First-principles data

Crystal	Space group	Method	N(E) within ~0.2 eV of E$_{F}$ [states/eV per atom]
Hg7Cu	Cmmm	PBEsol	0.315